DFT results

DFT (PBE) gives Nb [Im-3m] a C44 of 19.67 GPa, an isotropic Poisson ratio (VRH) of 0.414 and a polycrystalline longitudinal sound velocity of 4.999 km/s. When it is measured, the C44 is 29 GPa (bcc, single crystal, 300 K, adiabatic), the Poisson's ratio is 0.397 (bcc) and the longitudinal speed of sound is 5.1 km/s (298 K).